Calculated properties

| Crystal | Space group | Case | Functional | Work function [eV] |
|---|---|---|---|---|
| NbW2Mo | Immm | (0 1 0) facet, 9.0 Å film | MS0 | 4.57 |
| Ti2Ga3 | P4/m | (1 0 0) facet, 21.7 Å film | r²SCAN | 4.11 |